DFT results

Crystal & Space group & Case & Method & Remark & Result \\
\hline
HgInAl & F-43m, cubic & - & AM05 & - & density of states within about 0.2 eV of the Fermi energy 0.373 states/eV per atom; average Fermi velocity 10.91 10⁵ m/s \\
CeCu3GaAl & P2/m, monoclinic & - & RPBE & doubtful & density of states within about 0.2 eV of the Fermi energy 0.903 states/eV per atom \\
LaAl6 & Pm-3m, cubic & - & LDA & doubtful: differences from other cells or methods may come from unequal k-meshes, smearings or other settings & density of states within about 0.2 eV of the Fermi energy 0.532 states/eV per atom \\
NaCuGaS3 & Imm2, orthorhombic & - & r²SCAN & - & density of states within about 0.2 eV of the Fermi energy 0.404 states/eV per atom \\
hafnium silicon telluride & - & ultrathin sheet, isotropic in-plane strain of +1% & r²SCAN & doubtful & density of states within about 0.2 eV of the Fermi energy 0.279 states/eV per atom \\
α-Sr2VO4 & - & - & r²SCAN & - & density of states within about 0.2 eV of the Fermi energy 0.291 states/eV per atom; spin polarization around the Fermi energy 97.96 %; largest atomic spin magnetic moment 0.997 Bohr magnetons \\
LiNiO2 & P4/mmm & +1.5% biaxial strain in the (110) plane & r²SCAN & - & density of states within about 0.2 eV of the Fermi energy 0.368 states/eV per atom; average Fermi velocity 3.805 10⁵ m/s; spin polarization around the Fermi energy -11.80 %; largest atomic spin magnetic moment 1.339 Bohr magnetons \\
Pd2Au & Immm, orthorhombic & - & GGA-PBEsol & - & density of states within about 0.2 eV of the Fermi energy 1.322 states/eV per atom \\
WCoPtNi & Pmmm, orthorhombic & fixed FeCoPtNi cell & GGA-PBEsol & - & density of states within about 0.2 eV of the Fermi energy 1.243 states/eV per atom; largest atomic spin magnetic moment 0.000 Bohr magnetons \\
Nb2VCN2 & P-3m1, trigonal & - & GGA-PBE & - & density of states within about 0.2 eV of the Fermi energy 0.654 states/eV per atom; spin polarization around the Fermi energy 25.25 %; largest atomic spin magnetic moment 0.734 Bohr magnetons; direction-averaged ω_p 6.305 eV; unscreened plasma energy in the basal plane 6.340 eV; Drude plasma energy ħω_p along the c axis 6.233 eV \\
Sn2SiGe3 & Imm2, orthorhombic & - & rSCAN & - & density of states within about 0.2 eV of the Fermi energy 0.026 states/eV per atom \\
Co3Au & Pm-3m, cubic & uniaxially strained by +1.5% along [111] & GGA-PBE & - & density of states within about 0.2 eV of the Fermi energy 1.007 states/eV per atom; average Fermi velocity 3.471 10⁵ m/s; spin polarization around the Fermi energy -73.45 %; largest atomic spin magnetic moment 1.759 Bohr magnetons \\